Compound; Symmetry; Functional; Remark; γ_surf [J/m2]
rhombohedral Nb2V3Ge(11-23) slab; R-3m, rhombohedral; DFT (PBEsol); -; 2.51
orthorhombic zirconium tetrafluoride(041) slab; Cmcm, orthorhombic; r2SCAN+rVV10; perhaps lowered by a distortion; 0.26